First-principles data

compound	case	functional	lg(k_fwd/s⁻¹) at 200 °C	lg(k_fwd/s⁻¹) at 300 °C	lg(k_fwd/s⁻¹) at 400 °C	log10(k_rev/s⁻¹) at 300 °C, per site at unit coverages
the reaction N2H4* → 2 NH2* on Ir(211) precovered with 1.6 (EtCp) per nm²	1.82 nm² cell	harmonic transition-state theory on RPBE//rev-vdW-DF2	12.4	12.6	12.7	-9.9